DFT results

With r²SCAN on r²SCAN+rVV10 geometries, we obtain for intact adsorbed BuSH on Ru(0001), with a quarter layer of O in hcp hollows (2×2) (coverage 0.99 per nm²) a work function after adsorption of 4.16 eV.